## H₂O(ads) → OH(ads) + H(ads) on Ru(101̄5) at a PhEt precoverage of 1.8 nm⁻², 1.69 nm² cell, PhEt: ethylbenzene
RPBE//rev-vdW-DF2 results
remark: the clean surface's cell may differ in width
energy of the transition state less that on the clean surface, both relative to the gas: 0.12 eV

## reaction 3 MoO2Br2(g) + 4 NH3(g) → Mo(s) + 2 MoOBr3(g) + 2 H2(g) + 2 N2(g) + 4 H2O(g)
CCSD(T) with measured sublimation enthalpies results
reaction enthalpy at 298 K: 1.15 eV

## 5L MoSe₂ (AbA BcB AbA CaC AbA), sites labeled bottom to top, uppercase for anions and lowercase for cations
DFT-LDA results
remark: not checked against measurements; the LDA lacks long-range dispersion
interlayer binding energy (per interface): 12.86 meV/Å²

## amorphous In-Ga-Zn-O (In:Ga:Zn = 3:1:1), O atom (neighbours In at 2.07 Å (which has 4 O), Zn at 2.08 Å (4 O), In at 2.16 Å (6 O), In at 2.21 Å (6 O)), pristine, quenched model 7, 1 eV broadening, energies calibrated against the measured ZnO peak
LAK with a full core hole on r²SCAN geometries results
remark: such values missed their lab check; a learned potential made the glass
onset of the O K-edge absorption (where the cross-section reaches 0.25 Mb): 531.55 eV
centroid of the O K-edge absorption (over 528 to 548 eV): 538.43 eV
peak energy of the O K-edge absorption (1st of 2 peaks): 534.1 eV
peak energy of the O K-edge absorption (2nd of 2 peaks): 537.6 eV

## monoclinic HfO₂ in P2₁/c, complex formed by strontium on the hafnium site and sulfur on the oxygen site, charge +2, on the O site with 3 Hf at 2.04 to 2.14 Å, atom: Sr with 7 O at 2.22 to 2.82 Å and 1 S at 3.00 Å, part of the defect
PBEsol ΔSCF on r²SCAN geometries results
remark: such values missed their lab check, which had only other elements
core-level Sr 3d binding-energy shift (relative to Sr on Hf's site at charge -2): 2.37 eV

## amorphous In-Ga-Zn-O (In:Ga:Zn = 5:1:3), In atom (bonded to 5 O at 2.04 to 2.38 Å), defect-free quenched configuration #5
r2SCAN meta-GGA results
remark: such values missed their lab check, which had only other elements; a learned potential made the glass
quadrupole coupling C_Q of ¹¹⁵In: 192 MHz
field-gradient asymmetry η: 0.82

## Zn/Al(100), single adatom at a close-packed step
DFT (PBEsol) results
energy at the step's foot relative to the terrace: -0.163 eV

## bilayer of GaSe-type GaInS2 (S-In-Ga-S from the bottom) on SnS2 in AbC AbbA stacking, stacking sequence read from the bottom up, capital letters denote anions, lattice-matched by strain
HSE06-D3(BJ) on r²SCAN+rVV10 geometries results
remark: not checked against measurements
electrostatic potential step (vacuum above minus below): 453.6 mV

## AlN(10-10), with one NH2 on each top Al and one H on each top N, band of the bend of NH bonded to three Al (4 modes per cell) at the reacting site before the step N-H* + HfCl4 → N-HfCl3* + HCl, 0.9 nm² cell
DFT (PBEsol) results
remark: not checked against measurements
infrared intensity (per cell, field normal to the surface): 0.7 km/mol

## diamond-cubic Ge in Fd-3m, Pt on Ge's site, at the measured lattice, charge +1, spin 1/2, about C3v symmetry, nucleus: Ge with 4 Ge at 2.45 Å, 7.97 Å from the atom with the most spin, mean of 3 alike
HSE06 hybrid DFT results
remark: sensitive to the k-mesh; rough, as it's sensitive to the k-mesh; the isotropic part lacks core polarization
isotropic ⁷³Ge hyperfine coupling a: -7.51 MHz
axial ⁷³Ge hyperfine coupling b (A∥ = a + 2b): -0.56 MHz

## reaction Zr(MeCp)2(CH3)* → Zr(MeCp)2* + CH3* on Al-terminated D023-ZrAl3(110)
rev-vdW-DF2 results
remark: this method puts whole depositions too far uphill
reaction energy (each species adsorbed separately): -0.04 eV

## cubic Y₂O₃ in Ia3̄, hafnium on the yttrium site, on Y bonded to 6 O at 2.28 Å on average, magnetization 1 μB per cell at charge 0 and 0 μB per cell at charge -1, not the lowest-energy form at charge 0
DD-r²SCAN + one-dimensional multiphonon theory with HSE06 coupling results
remark: a lower electronic state was found; such values missed their lab check badly, and real capture can be far faster
direct multiphonon capture cross-section at 300 K (electron capture at charge 0): 1.8e-14 cm²